Simulation summary

Crystal  Symmetry  Case  Theory  Remark  Result
Ba$_2$YGaTe$_5$  Cmc2$_1$  -2.4% uniaxial strain along [001]  LDA  -  maximum first-shell Ga–neighbour separation r$_{max}$ 2.708 Å; mean lateral strain ε$_{lat}$ 0.927 %
NaAgCl$_2$  P$\bar{3}$m1  -  LDA  doubtful: it includes the strain energy of another functional's geometry  relative energy E$_{rel}$ (reference: P3m1 ordering) -1.890 meV/atom
Li$_2$NiAlO$_4$  C2/m  -  PBE  -  average DOS within approximately ±0.2 eV of the Fermi level 0.247 states/eV per atom; spin polarization around the Fermi energy 99.99 %; largest atomic spin magnetic moment 0.774 μ_B
ordered Al$_{0.5}$Ga$_{0.5}$N  P3m1  -  r2SCAN  -  calculated VBM–CBM gap 3.32 eV